Task: estimate the r2SCAN+rVV10 result for Bi1 Ga2 Te4 [P4/nnc].
Answer: lattice thermal conductivity along the most conductive direction at 300 K (BTE, r2SCAN) 2.58 W/mK

Task: estimate the r2SCAN+rVV10 result for Ge1 In1 Se3 [P-31m].
Answer: lattice thermal conductivity along the most conductive direction at 300 K (BTE, r2SCAN) 4.53 W/mK

Task: estimate the DFT-r2SCAN result for β-Cd3TeO6.
Answer: lattice thermal conductivity along the most conductive direction at 300 K (BTE, r2SCAN) 4.72 W/mK

Task: estimate the DFT-r2SCAN result for Au1 O2 Y1 [P63/mmc].
Answer: lattice thermal conductivity along the most conductive direction at 300 K (BTE, r2SCAN) 9.05 W/mK and increase in κL from natural abundance to isotopically pure at 300 K in r2SCAN 0.04 %